Simulation summary

DFT-LDA run on cubic V6RhPt (Pm-3), substitutional cobalt on the rhodium site, 1 out of 4 (remark: doubtful: it includes the strain energy of another functional's geometry) finished: substitution energy = 0.49 eV
r²SCAN run on monoclinic Pd4Ag (C2/m), substitutional lithium on the palladium site (next to 4 Ag and 8 Pd), 1 out of 28 finished: substitution energy = -1.02 eV
vdW-DF run on hexagonal Ca2Mg3Ir (P6_3/mmc), substitutional sodium on the calcium site, 1 out of 12 (remark: doubtful: it includes the strain energy of another functional's geometry) finished: substitution energy = 0.65 eV
optB88-vdW run on Mo2Sb3 (C2/m), Bi substituting for Sb (site 3 of 3), 1 in 18 (remark: doubtful: it includes the strain energy of another functional's geometry) finished: substitution energy = 0.51 eV
DFT-LDA run on tetragonal VCo3Si5 (I-4m2), substitutional palladium on the cobalt site (next to 8 Si), 1 out of 12 (remark: doubtful: it includes the strain energy of another functional's geometry) finished: substitution energy = 0.55 eV
r²SCAN run on rhombohedral Mg3Pd3In (R-3m), substitutional gold on the palladium site, 1 out of 12 finished: substitution energy = 0.51 eV
MACE-MPA-0 (machine-learned potential) run on MoSi2 (Pnma), As substituting for Si (10-fold site), 1 in 16 finished: substitution energy = 0.79 eV
r²SCAN run on Mn5Si3-type Y5Si3, substitutional aluminum on the silicon site, 1 out of 12 finished: substitution energy = 1.24 eV